{"formula": "B2NP", "sg": "Amm2", "xc": "r2SCAN+rVV10", "harmonic average of the effective mass of holes over crystal directions [m_0]": 0.264}